Relaxed structures from a DFT study of Hf at the Σ7 (21-30)[0001] symmetric tilt grain boundary in hcp Ru

They can include metastable forms and reference structures, such as a clean host or a free molecule. Learned potentials proposed many of the starting structures, and made any amorphous part.

A slab (HfRu107, net moment 3.9 μB), relaxed in r2SCAN with the first 16 atoms held:
108
Lattice="4.2623 7.1544 0 -4.2623 7.1544 0 0 0 36.46" pbc="T T F"
Ru 1.067 2.347 16.278
Ru 1.067 9.502 16.278
Ru -1.064 6.462 17.182
Ru 3.198 6.462 17.182
Ru 1.067 4.999 17.436
Ru 1.067 12.153 17.436
Ru -1.064 8.826 17.639
Ru 3.198 8.826 17.639
Ru 1.067 2.718 18.807
Ru -1.064 4.32 18.838
Ru 1.067 9.873 18.807
Ru -1.064 11.473 18.838
Ru -3.195 7.293 19.244
Ru 1.067 7.293 19.244
Ru -1.064 8.841 20.022
Ru 3.198 8.842 20.022
Ru -1.064 4.443 6.503
Ru -1.064 11.597 6.503
Ru 1.067 2.883 6.757
Ru 1.067 10.037 6.757
Ru -1.064 6.93 7.323
Ru 3.198 6.93 7.323
Ru -3.195 5.443 7.581
Ru 1.067 5.443 7.581
Ru -1.064 2.341 8.143
Ru -1.064 9.495 8.143
Ru -3.195 8.004 8.432
Ru 1.067 8.004 8.432
Ru -1.064 4.934 9.028
Ru -1.064 12.088 9.028
Ru 1.067 3.41 9.303
Ru 1.067 10.565 9.303
Ru -1.064 7.469 9.898
Ru 3.198 7.469 9.899
Ru -3.195 5.951 10.221
Ru 1.067 5.951 10.221
Ru -1.064 2.875 10.799
Ru -1.064 10.03 10.799
Ru -3.195 8.494 11.066
Ru 1.067 8.494 11.066
Ru -1.064 5.438 11.723
Ru 3.198 5.438 11.723
Ru 1.067 3.908 11.99
Ru 1.067 11.062 11.99
Ru -1.064 7.979 12.538
Ru 3.198 7.979 12.538
Ru -3.195 6.455 12.911
Ru 1.067 6.455 12.911
Ru -1.064 3.386 13.449
Ru -1.064 10.541 13.449
Ru 1.067 1.854 13.683
Ru 1.067 9.008 13.683
Ru -1.064 5.929 14.391
Ru 3.198 5.928 14.391
Ru 1.067 4.403 14.684
Ru 1.067 11.557 14.684
Ru -1.064 8.489 15.116
Ru 3.198 8.488 15.116
Ru -3.195 6.971 15.552
Ru 1.067 6.971 15.552
Ru -1.064 3.916 16.169
Ru -1.064 11.071 16.168
Ru 1.068 4.813 20.32
Ru 1.065 11.967 20.32
Ru -1.064 6.302 20.595
Ru 3.198 6.301 20.597
Ru 1.066 2.236 21.375
Ru 1.068 9.391 21.375
Ru -1.064 3.784 21.55
Ru -1.064 10.936 21.556
Ru -3.193 6.845 22.088
Ru 1.065 6.845 22.088
Ru -1.064 8.361 22.528
Ru 3.198 8.362 22.526
Ru 1.068 4.296 23.027
Ru 1.066 11.451 23.027
Ru -1.064 5.833 23.302
Ru 3.198 5.838 23.304
Ru -3.195 8.88 23.976
Ru 1.066 8.88 23.976
Ru -1.064 3.267 24.232
Ru -1.064 10.421 24.227
Ru -3.195 6.338 24.782
Ru 1.066 6.338 24.782
Ru 3.198 7.869 25.139
Ru -1.064 7.863 25.158
Ru 1.069 3.783 25.702
Ru 1.065 10.937 25.702
Ru -1.064 5.303 25.964
Ru -1.064 12.46 25.964
Ru -3.189 8.417 26.621
Ru 1.06 8.417 26.621
Ru -1.064 2.772 26.917
Ru -1.064 9.927 26.885
Ru -3.183 5.829 27.43
Ru 1.054 5.829 27.43
Ru 3.198 7.34 27.737
Ru -1.064 7.342 27.79
Ru 1.073 3.281 28.374
Ru 1.06 10.436 28.374
Ru -1.064 4.811 28.669
Ru -1.064 12.022 28.672
Ru -3.286 7.731 29.201
Ru 1.157 7.731 29.201
Ru -1.064 2.234 29.459
Hf -1.064 9.328 29.612
Ru -3.194 5.5 29.959
Ru 1.065 5.5 29.959

A slab (HfRu107, net moment 3.5 μB), relaxed in r2SCAN with the first 16 atoms held:
108
Lattice="4.2623 7.1544 0 -4.2623 7.1544 0 0 0 36.46" pbc="T T F"
Ru 1.067 2.347 16.278
Ru 1.067 9.502 16.278
Ru -1.064 6.462 17.182
Ru 3.198 6.462 17.182
Ru 1.067 4.999 17.436
Ru 1.067 12.153 17.436
Ru -1.064 8.826 17.639
Ru 3.198 8.826 17.639
Ru 1.067 2.718 18.807
Ru -1.064 4.32 18.838
Ru 1.067 9.873 18.807
Ru -1.064 11.473 18.838
Ru -3.195 7.293 19.244
Ru 1.067 7.293 19.244
Ru -1.064 8.841 20.022
Ru 3.198 8.842 20.022
Hf -1.065 11.495 6.324
Ru -1.064 4.463 6.487
Ru 0.981 2.849 6.748
Ru 1.153 10.004 6.748
Ru -1.064 6.939 7.317
Ru 3.198 7.026 7.312
Ru -3.209 5.433 7.562
Ru 1.081 5.433 7.562
Ru -1.064 9.491 8.139
Ru -1.064 2.335 8.199
Ru -3.187 8.002 8.444
Ru 1.058 8.002 8.444
Ru -1.064 4.923 9.018
Ru -1.064 12.073 9.043
Ru 1.071 3.412 9.291
Ru 1.063 10.567 9.291
Ru -1.064 7.458 9.903
Ru 3.198 7.456 9.895
Ru -3.2 5.94 10.214
Ru 1.071 5.94 10.214
Ru -1.064 2.881 10.811
Ru -1.064 10.028 10.787
Ru -3.194 8.488 11.07
Ru 1.065 8.488 11.07
Ru -1.064 5.436 11.714
Ru 3.198 5.436 11.719
Ru 1.066 3.906 11.991
Ru 1.068 11.061 11.991
Ru -1.064 7.975 12.54
Ru 3.198 7.978 12.539
Ru -3.196 6.456 12.905
Ru 1.068 6.455 12.905
Ru -1.064 3.383 13.454
Ru -1.064 10.537 13.454
Ru 1.069 1.85 13.685
Ru 1.065 9.005 13.685
Ru -1.064 5.927 14.386
Ru 3.198 5.924 14.379
Ru 1.066 4.402 14.681
Ru 1.068 11.556 14.681
Ru -1.064 8.486 15.117
Ru 3.198 8.488 15.117
Ru -3.198 6.968 15.549
Ru 1.069 6.968 15.549
Ru -1.064 3.916 16.167
Ru -1.064 11.072 16.164
Ru 1.067 4.814 20.316
Ru 1.067 11.969 20.316
Ru -1.064 6.302 20.596
Ru 3.198 6.302 20.596
Ru 1.067 2.236 21.374
Ru 1.067 9.39 21.374
Ru -1.064 3.785 21.547
Ru -1.064 10.939 21.547
Ru -3.195 6.845 22.091
Ru 1.067 6.845 22.091
Ru -1.064 8.362 22.531
Ru 3.198 8.362 22.531
Ru 1.067 4.296 23.026
Ru 1.067 11.45 23.026
Ru -1.064 5.835 23.304
Ru 3.198 5.835 23.304
Ru -3.195 8.877 23.977
Ru 1.067 8.877 23.977
Ru -1.064 3.266 24.227
Ru -1.064 10.42 24.227
Ru -3.196 6.338 24.779
Ru 1.067 6.338 24.779
Ru -1.064 7.86 25.15
Ru 3.198 7.86 25.15
Ru 1.067 3.783 25.695
Ru 1.067 10.938 25.695
Ru -1.064 5.309 25.961
Ru -1.064 12.463 25.961
Ru -3.195 8.409 26.614
Ru 1.067 8.409 26.614
Ru -1.064 2.785 26.908
Ru -1.064 9.939 26.908
Ru -3.196 5.826 27.437
Ru 1.067 5.826 27.437
Ru -1.064 7.34 27.794
Ru 3.198 7.339 27.794
Ru 1.067 3.287 28.35
Ru 1.067 10.441 28.35
Ru -1.064 4.813 28.643
Ru -1.064 11.967 28.643
Ru -3.195 7.732 29.193
Ru 1.067 7.732 29.193
Ru -1.064 2.219 29.443
Ru -1.064 9.374 29.443
Ru -3.195 5.501 29.958
Ru 1.067 5.501 29.958

A slab (HfRu107, net moment 6.6 μB), relaxed in r2SCAN with the first 16 atoms held:
108
Lattice="4.2623 7.1544 0 -4.2623 7.1544 0 0 0 36.46" pbc="T T F"
Ru 1.067 2.347 16.278
Ru 1.067 9.502 16.278
Ru -1.064 6.462 17.182
Ru 3.198 6.462 17.182
Ru 1.067 4.999 17.436
Ru 1.067 12.153 17.436
Ru -1.064 8.826 17.639
Ru 3.198 8.826 17.639
Ru 1.067 2.718 18.807
Ru -1.064 4.32 18.838
Ru 1.067 9.873 18.807
Ru -1.064 11.473 18.838
Ru -3.195 7.293 19.244
Ru 1.067 7.293 19.244
Ru -1.064 8.841 20.022
Ru 3.198 8.842 20.022
Ru -1.064 4.414 6.487
Ru -1.065 11.519 6.499
Ru 1.065 2.869 6.765
Ru 1.068 10.024 6.765
Hf 3.198 7.088 7.012
Ru -1.064 6.917 7.321
Ru -3.188 5.433 7.578
Ru 1.059 5.433 7.578
Ru -1.064 9.483 8.138
Ru -1.064 2.386 8.166
Ru -3.189 7.998 8.427
Ru 1.061 7.998 8.427
Ru -1.064 4.941 9.047
Ru -1.064 12.108 9.035
Ru 1.077 3.415 9.311
Ru 1.056 10.569 9.311
Ru -1.064 7.451 9.899
Ru 3.198 7.457 9.916
Ru -3.205 5.95 10.213
Ru 1.076 5.95 10.213
Ru -1.064 2.877 10.804
Ru -1.064 10.039 10.795
Ru -3.195 8.493 11.068
Ru 1.066 8.493 11.068
Ru -1.064 5.443 11.72
Ru 3.198 5.439 11.713
Ru 1.066 3.91 11.991
Ru 1.068 11.064 11.991
Ru -1.064 7.982 12.536
Ru 3.198 7.981 12.535
Ru -3.194 6.457 12.91
Ru 1.065 6.457 12.91
Ru -1.064 3.39 13.457
Ru -1.064 10.54 13.451
Ru 1.066 1.855 13.683
Ru 1.067 9.009 13.683
Ru -1.064 5.929 14.393
Ru 3.198 5.929 14.395
Ru 1.068 4.404 14.686
Ru 1.065 11.559 14.686
Ru -1.064 8.492 15.115
Ru 3.198 8.487 15.112
Ru -3.194 6.972 15.55
Ru 1.065 6.972 15.55
Ru -1.064 3.917 16.165
Ru -1.064 11.07 16.166
Ru 1.067 4.814 20.317
Ru 1.067 11.969 20.317
Ru -1.064 6.302 20.596
Ru 3.198 6.302 20.596
Ru 1.067 2.236 21.374
Ru 1.067 9.39 21.374
Ru -1.064 3.785 21.547
Ru -1.064 10.939 21.547
Ru -3.195 6.845 22.092
Ru 1.067 6.845 22.091
Ru -1.064 8.363 22.532
Ru 3.198 8.362 22.531
Ru 1.067 4.296 23.026
Ru 1.067 11.45 23.026
Ru -1.064 5.835 23.305
Ru 3.198 5.835 23.305
Ru -3.196 8.877 23.978
Ru 1.067 8.877 23.978
Ru -1.064 3.266 24.227
Ru -1.064 10.42 24.228
Ru -3.196 6.339 24.78
Ru 1.067 6.339 24.78
Ru -1.064 7.861 25.15
Ru 3.198 7.86 25.15
Ru 1.067 3.784 25.695
Ru 1.067 10.938 25.695
Ru -1.064 5.31 25.962
Ru -1.064 12.464 25.962
Ru -3.196 8.41 26.614
Ru 1.067 8.41 26.614
Ru -1.064 2.786 26.909
Ru -1.064 9.94 26.909
Ru -3.195 5.826 27.438
Ru 1.067 5.826 27.438
Ru -1.064 7.341 27.795
Ru 3.198 7.34 27.795
Ru 1.067 3.287 28.351
Ru 1.067 10.442 28.351
Ru -1.064 4.814 28.643
Ru -1.064 11.968 28.642
Ru -3.195 7.732 29.194
Ru 1.066 7.732 29.194
Ru -1.064 2.22 29.443
Ru -1.064 9.374 29.443
Ru -3.196 5.501 29.959
Ru 1.067 5.501 29.959
